V_{N}–As_{N} in wurtzite GaN (charge 0, spin 1/2, about Cs symmetry, nucleus: Ga with 4 N at 1.94 to 1.95 Å, 3.2 Å from the atom with the most spin, mean of 2 alike) was studied in DD-PBE0 on HSE06 geometries, where its ⁶⁹Ga nuclear quadrupole coupling eQV_zz/h equals -2.69 MHz and its N↑ − N↓ in the atom's Voronoi cell equals 0.006 electrons.